DFT results

The (100) facet of Y2Cu2O5 in No. 12 (17.2 Å thick film) was studied in LDA, where its density of states within about 0.2 eV of the Fermi level equals 0.306 states/eV per atom. The Nb_In defect in CuAu-ordered CuInS2 in No. 115 (1 out of 8) was studied in r2SCAN, where its lattice constant a equals 3.952 Å, its lattice constant c equals 5.407 Å, its mean distance from the doped site to its 4 nearest neighbours equals 2.364 Å and its change in volume per atom equals -0.485 %. A neutral Pt-on-Au antisite (site 2 of 3) in PtAu2Cu3 in C2/m (36-atom cell, from the pure elements) was studied in r²SCAN+SOC (remark: doubtful: it includes the strain energy of another functional's geometry), where its formation energy equals -0.18 eV. Rb2WClI3Br2 in No. 8 was studied in r2SCAN (remark: doubtful: the cell and its end members may not have kept one structure), where its energy of mixing from Rb2WClBr5 and Rb2WClI5 in the I4mm structure equals -0.298 meV/atom.